{"formula": "Be4Mn2B2O11", "sg": "Cc, monoclinic", "xc": "HSE06", "formation energy [eV/atom]": -2.31}
{"formula": "Sc2Fe3Si3", "sg": "P4/nmm, tetragonal", "xc": "r2SCAN", "density [g/cm³]": 4.75, "energy above competing phases [meV/atom]": 21, "cohesive energy [eV/atom]": 5.07, "states at Fermi level [per eV per atom]": 0.45}
{"formula": "Pb3ZrO5", "sg": "P-1, triclinic", "case": "NM calculation", "xc": "r2SCAN+rVV10", "formation energy [eV/atom]": -2.06}
{"formula": "FeIr2Cu", "sg": "R-3m, rhombohedral", "xc": "r2SCAN", "largest atomic moment [μB]": 3.08, "magnetisation [T]": 0.00, "size of the spin polarisation at Fermi level [%]": 0.00, "lead of parallel spins over the best other order [meV per magnetic atom]": -24}
{"formula": "SrW4Ge", "sg": "P-6m2, hexagonal", "xc": "r2SCAN", "formation energy [eV/atom]": 0.63}
{"formula": "Ba3O2(O2)", "sg": "C2/m, monoclinic", "xc": "r2SCAN", "volume [Å³/atom]": 19.5}
{"formula": "SrSiB2O6", "sg": "P212121, orthorhombic", "xc": "r2SCAN", "density [g/cm³]": 3.52, "cohesive energy [eV/atom]": 6.51}
{"formula": "La2FeTiPN3", "sg": "P4/nmm, tetragonal", "case": "j: 0.97, double counting: fixed, bands: pbesol, kelvin: 600", "xc": "PBEsol+DMFT at 600 K with J = 0.97 eV and a fixed double counting", "magnetic ions' share of the states at the poorer edge of the gap by DMFT, taken as 0 if there is no gap or a wide band sets it [%]": 0.00}
{"formula": "Mn5FeGe3", "sg": "P63/mcm, hexagonal", "xc": "r2SCAN", "bulk modulus [GPa]": 93}
{"formula": "NiCoMoS4", "sg": "P3m1, trigonal", "xc": "r2SCAN+rVV10", "remark": "the magnetic order is undecided", "largest atomic moment [μB]": 1.07, "magnetisation [T]": 0.01, "size of the spin polarisation at Fermi level [%]": 10}
{"formula": "MnIr3", "sg": "R-3m, rhombohedral", "xc": "r2SCAN", "magnetic moment [μB/atom]": 0.00}
{"formula": "BaZnO", "sg": "P4/nmm", "xc": "r2SCAN", "density [g/cm³]": 6.31, "energy above competing phases [meV/atom]": 42, "cohesive energy [eV/atom]": 3.94, "states at Fermi level [per eV per atom]": 0.11}
{"formula": "CuGe3", "sg": "R-3m, rhombohedral", "xc": "r2SCAN", "magnetic moment [μB/atom]": 0.00}
{"formula": "MoO3", "sg": "I23, cubic", "xc": "r2SCAN+U", "density [g/cm³]": 4.47, "energy above competing phases [meV/atom]": -35, "experiment": "MoO3 (orthorhombic, Pnma): density = 4.6 g/cm³"}
{"formula": "Cu2Hg2SnSe5", "sg": "P4/mmm, tetragonal", "xc": "r2SCAN+rVV10", "magnetic moment [μB/atom]": 0.00}
{"formula": "Co2NbSi", "sg": "P21/m", "xc": "r2SCAN", "remark": "the magnetic order is undecided", "magnetic moment [μB/atom]": 0.51}
{"formula": "bcc Ta", "xc": "r2SCAN", "density [g/cm³]": 16.65, "cohesive energy [eV/atom]": 7.96, "states at Fermi level [per eV per atom]": 1.226, "experiment": "density = 16.4 g/cm³ (near STP), cohesive energy = 8.089 eV per atom (sublimation energy)"}
{"formula": "Ti4Ru3Cu3", "sg": "Pnma, orthorhombic", "xc": "r2SCAN", "volume [Å³/atom]": 13.7}
{"formula": "ZnGaTe2I", "sg": "Cm, monoclinic", "xc": "HSE06", "calculated least direct gap [eV]": 2.32, "calculated band gap with spin-orbit coupling [eV]": 1.75}
{"formula": "LiVCoGe(100) surface", "sg": "F-43m, cubic", "xc": "r2SCAN", "surface energy [J/m2]": 1.28}
{"formula": "Co2GaTaS6", "sg": "P3m1", "xc": "r2SCAN+rVV10", "volume [Å³/atom]": 17.0}
{"formula": "CaAl3P3", "sg": "R3m, rhombohedral", "xc": "r2SCAN", "volume [Å³/atom]": 21.2}
{"formula": "SrMg2Sb2", "sg": "P-3m1", "xc": "r2SCAN", "density [g/cm³]": 4.15, "energy above competing phases [meV/atom]": -119, "cohesive energy [eV/atom]": 3.00, "experiment": "density = 4.2 g/cm³ (Al2CaSi2 type, X-ray density)"}
{"formula": "CsNa2YBi2", "sg": "P2/c", "xc": "r2SCAN", "volume [Å³/atom]": 39.1}
{"formula": "Zr3Be4B4", "sg": "I4/mmm", "xc": "r2SCAN", "shear modulus [GPa]": 152, "Young's modulus [GPa]": 353}
{"formula": "Cu2Co3O4", "sg": "Pc, monoclinic", "xc": "r2SCAN+U", "largest atomic moment [μB]": 2.45, "magnetisation [T]": 0.00, "lead of parallel spins over the best other order [meV per magnetic atom]": -61}
{"formula": "LiPt2H6", "sg": "Fm-3m", "case": "compare: mixture", "xc": "BEEF-vdW", "formation energy in BEEF-vdW [eV per atom]": -0.083, "spread of the formation energy over BEEF-vdW's ensemble [eV per atom]": 0.100, "spread of the energy above the mixture of its competing phases [meV per atom]": 66, "share of the ensemble in which it lies below the mixture of its competing phases [%]": 12}
{"formula": "Co2O(PO4)", "sg": "P4122, tetragonal", "xc": "r2SCAN+U", "largest atomic moment [μB]": 2.94, "magnetisation [T]": 0.00, "lead of parallel spins over the best other order [meV per magnetic atom]": -81}
{"formula": "Cu2Ni2O5", "sg": "P2/m", "xc": "r2SCAN+U", "magnetic moment [μB/atom]": 0.00}
{"formula": "Nb12VO12", "sg": "Im-3m, cubic", "xc": "r2SCAN", "remark": "the magnetic order is undecided", "magnetic moment [μB/atom]": 0.00}
{"formula": "Ba4ZnScRuMoO12", "sg": "Pmmn, orthorhombic", "xc": "r2SCAN+U+rVV10", "volume [Å³/atom]": 13.3}
{"formula": "Y2Pt5Bi", "sg": "P-3m1, trigonal", "xc": "r2SCAN", "bulk modulus [GPa]": 126}